DFT results

Formula & Method & Remark & Refractive index at 1550 nm \\
\hline
amorphous As41S59 & r2SCAN with HSE06's shift & a learned potential made the glass & 2.474 \\